DFT results

Crystal & Case & Functional & Remark & Result \\
\hline
OH-terminated amorphous SiO$_{2}$ (4.1 OH nm⁻²) & reaction O-H* + Mo(MeCp)(CO)2(NO) → O-Mo(CO)2(NO)* + MeCpH (Mo(MeCp)(CO)2(NO) = dicarbonyl(methylcyclopentadienyl)(nitrosyl)molybdenum), surface cell area 1.45 nm², p = 10 Pa & transition-state theory on rev-vdW-DF2//r2SCAN+rVV10 & this method missed its lab check on sticking probabilities; one patch of a glass that a learned potential made; the slab has a lower form & activation energy for reaction out of the adsorbed state from the Arrhenius equation at 250 °C 1.80 eV; decadic logarithm of the rate coefficient in s⁻¹ for reaction out of the adsorbed state at 250 °C -3.1; log k$_{b}$ (base 10, backward reaction, s⁻¹) at 250 °C 3.7; log10 of the reactive sticking coefficient at 250 °C -13.4 \\
amorphous Si3N4 with 4.3 NH2 and 4.3 NH per nm² & reaction N-H* + Ru(EtCp)2 → N-Ru(EtCp)* + EtCpH (Ru(EtCp)2 = bis(ethylcyclopentadienyl)ruthenium) at a full inhibitor layer of butylamine (bound by BuNH2 → C4H11N*; 1.7 per nm²), less one molecule per cell,, 1.16 nm² cell, gas at 10 Pa & transition-state theory on optB88-vdW//r2SCAN+rVV10 & not checked against measurements; an unconfirmed saddle; its edge-sharing tetrahedra may be unusually reactive; one patch of a glass that a learned potential made; the slab has a lower form; with estimated vibrations & activation energy for reaction out of the adsorbed state from the Arrhenius equation at 250 °C 2.48 eV; decadic logarithm of the rate coefficient in s⁻¹ for reaction out of the adsorbed state at 250 °C -11.0; log k$_{b}$ (base 10, backward reaction, s⁻¹) at 250 °C 10.8; log10 of the reactive sticking coefficient at 250 °C -17.7 \\
clean (0001) facet of Ru & reaction AlMe3 → C3H8Al* + H* (by C-H scission; AlMe3 = trimethylaluminium) at a full inhibitor layer of butanethiol (bound by BuSH → C4H9S* + ½ H2; 5.7 per nm²), less one molecule per cell,, surface cell area 1.57 nm², p = 10 Pa & transition-state theory on r2SCAN+rVV10 & not checked against measurements; from a constrained structure, not a true saddle; the top may be a constrained point on the way into the layer; with estimated vibrations & activation energy for reaction out of the adsorbed state from the Arrhenius equation at 250 °C 0.04 eV; log10 of the prefactor of the reaction from the adsorbed state in s⁻¹ at 250 °C 10.5; decadic logarithm of the rate coefficient in s⁻¹ for reaction out of the adsorbed state at 250 °C 10.1; log10 of the reactive sticking coefficient at 250 °C -2.9 \\
amorphous HfO2 with 6.7 OH per nm² & reaction O-H* + Hf(NMe2)4 → O-Hf(NMe2)3* + HNMe2 (Hf(NMe2)4 = tetrakis(dimethylamido)hafnium) at a full inhibitor layer of hexamethyldisilazane (bound by SiMe3(NHSiMe3) + H* → SiC3H9* + SiC3H11N; 2.5 per nm²), 1.19 nm² cell, gas at 10 Pa & transition-state theory on ωB97M-V//r2SCAN+rVV10 & not checked against measurements; one patch of a glass that a learned potential made; the top may be a constrained point on the way into the layer; with estimated vibrations & activation energy for reaction out of the adsorbed state from the Arrhenius equation at 250 °C 1.49 eV; decadic logarithm of the rate coefficient in s⁻¹ for reaction out of the adsorbed state at 250 °C -4.6; log10 of the reactive sticking coefficient at 250 °C -15.9 \\
clean (110) facet of W & reaction HfCp(NMe2)3 → C11H22HfN3* + H* (by C-H scission; HfCp(NMe2)3 = (cyclopentadienyl)tris(dimethylamido)hafnium) at a full inhibitor layer of pyridine (bound by pyridine → C5H4N* + ½ H2; 4.7 per nm²), surface cell area 1.48 nm², p = 10 Pa & transition-state theory on r2SCAN+rVV10 & not checked against measurements; with estimated vibrations & activation energy for reaction out of the adsorbed state from the Arrhenius equation at 250 °C 2.72 eV; log10 of the prefactor of the reaction from the adsorbed state in s⁻¹ at 250 °C 8.2; decadic logarithm of the rate coefficient in s⁻¹ for reaction out of the adsorbed state at 250 °C -18.0; log10 of the reactive sticking coefficient at 250 °C -31.4 \\
OH-terminated amorphous Al$_{2}$O$_{3}$ (7.2 OH nm⁻²) & reaction O-H* + SiMe3(OMe) → O-SiMe3* + MeOH (SiMe3(OMe) = methoxytrimethylsilane), surface cell area 1.11 nm², p = 10 Pa & transition-state theory on ωB97M-V//r2SCAN+rVV10 & r2SCAN+rVV10 missed its lab check on sticking probabilities; crowded by its periodic images; one patch of a glass that a learned potential made; the slab has a lower form & activation energy for reaction out of the adsorbed state from the Arrhenius equation at 250 °C 1.34 eV; decadic logarithm of the rate coefficient in s⁻¹ for reaction out of the adsorbed state at 250 °C -0.2; log k$_{b}$ (base 10, backward reaction, s⁻¹) at 250 °C 5.5; log10 of the reactive sticking coefficient at 250 °C -8.1 \\